ZnF2(110) with a single extra ZnF2 formula unit, ligand transfer F* + TiCl4 → Cl* + TiFCl3, which hands Cl to the added Zn atom (originally bonded to 5 F), 1.65 nm² cell by r2SCAN+rVV10 (remark: the saddle may be that of another motion) → chlorine-zinc distance in the transition-state geometry, for the bond that forms 2.11 Å, titanium-fluorine distance in the transition-state geometry, for the bond that forms 1.80 Å, Ti-Cl separation at the saddle point (bond broken in the reaction) 4.15 Å, F-Zn distance at the transition state, a bond that the reaction breaks, shorter of two 2.25 Å, F–Zn distance at the saddle point, longer of two bonds broken by the reaction 2.81 Å, lower bound for the TS imaginary mode (magnitude) 24 cm-1